Simulation summary

Q: What does r2SCAN meta-GGA give for a Zn atom (bonded to 4 O; 3.32 Å from the defect) at an O vacancy (charge +2; the missing O was bonded to 2 In and 2 Zn; nearest metals Zn at 1.9 Å, Zn at 2.3 Å, In at 2.3 Å, In at 3.0 Å and Zn at 3.3 Å) in amorphous InGaZnO4 of low density (4.75 g/cm³) (remark: such values missed their lab check; a learned potential made the glass; the structure isn't a minimum in HSE06; includes a lasting rearrangement of the glass)?
A: The ⁶⁷Zn quadrupolar coupling constant C_Q is 47.4 MHz and the electric-field-gradient (EFG) asymmetry η is 0.68.